Mg4ZrTi3O12 in P-1 / PBEsol (remark: doubtful: the cell and its end members may not have kept one structure) / energy of mixing from MgTiO3 and MgZrO3 in the Pnma structure 9.998 meV/atom